Within DFT (r2SCAN), Ti4MoNi3 in Im-3m is found to have a mass per unit volume of 6.91 g/cm^3, a decomposition energy ΔE$_{d}$ (compound minus competing phases) of 31 meV atom⁻¹, an E$_{coh}$ of 5.10 eV per atom and a N(E$_{F}$) of 0.96 per eV per atom.

The (3 1 0) face of SiF$_{4}$ in No. 217 was studied in r2SCAN+D4, where its E$_{surf}$ equals 0.11 J m-2.

Be$_{3}$N$_{2}$ in No. 36 was studied in DFT (r2SCAN), where its net spin moment equals 0.00 Bohr magnetons per atom.

Y$_{3}$MnO$_{6}$ in No. 148 was studied in r2SCAN+U, where its mass per unit volume equals 5.04 g/cm^3 and its decomposition energy ΔE$_{d}$ (compound minus competing phases) equals 52 meV atom⁻¹.

Within r2SCAN+rVV10, Sc$_{2}$(SeO$_{3}$)$_{3}$ in No. 176 is found to have a mass per unit volume of 3.68 g/cm^3, a decomposition energy ΔE$_{d}$ (compound minus competing phases) of -16 meV atom⁻¹ and an E$_{coh}$ of 4.99 eV per atom.

CuCoO2 in I213 was studied in r2SCAN+U, where its mass per unit volume equals 3.93 g/cm^3 and its decomposition energy ΔE$_{d}$ (compound minus competing phases) equals 366 meV atom⁻¹.

Within DFT (r2SCAN), Ba$_{3}$BiSnO$_{4}$ in No. 129 is found to have a mass per unit volume of 6.87 g/cm^3, a decomposition energy ΔE$_{d}$ (compound minus competing phases) of 68 meV atom⁻¹, an E$_{coh}$ of 4.78 eV per atom and a N(E$_{F}$) of 0.15 per eV per atom.

FeB-type TiSi was studied in DFT (r2SCAN), where its heat of formation equals -0.80 eV per atom. Experimentally, it has a formation enthalpy of -39.2 kcal/mol (orthorhombic).